Simulation summary

amorphous phase of InGaZnO4 (270 K/ps quench), In atom (bonded to 6 O; 3.87 Å from the defect) at interstitial H (charge -1; as H on metal; nearest metals Ga at 1.8 Å, Zn at 1.8 Å, Zn at 2.0 Å, Ga at 2.7 Å and In at 3.5 Å) by HSE06 on r²SCAN geometries (remark: such values missed their lab check, which had only other elements; a learned potential made the glass; usually not the lowest form at this charge) -> ¹¹⁵In nuclear quadrupole coupling constant (C_Q) 195 MHz